Computed values

formula, space group, functional, result
Cs4Sb2S5, No. 5, the RPA on the volume (on PBEsol's orbitals), volume by the RPA 38.34 Å³ per atom
KBaCd2Tl2, P63/mmc, DFT-r2SCAN, theoretical band gap 0.00 eV